Task: estimate the r²SCAN with HSE06 band edges result for the V_Hg defect in Mg2HgCdS4 in I-42m, tetragonal (in the growth environment that most promotes this defect) (remark: further charges may be stable).
Answer: defect formation energy of the -2 charge state for EF at the valence band edge 5.08 eV

Q: What does r²SCAN+rVV10 give for the (101) surface of TaTe2 in C2/m (ending in Te over Te, Ta, Te and Ta)?
A: The work function φ is 5.11 eV.

Q: What does r²SCAN give for the (111) surface of Eu2AuGe3 in Fmmm (ending in 2 Ge over 2 Eu)?
A: The on-site magnetic moment μ of the outermost Eu atoms is 6.81 μB.

Q: What does HSE06 give for the InAsO4·H2O (001) surface in P-1, triclinic (O-terminated, with O and InH beneath, from the bulk band edges)?
A: The CBM depth below vacuum is 4.36 eV.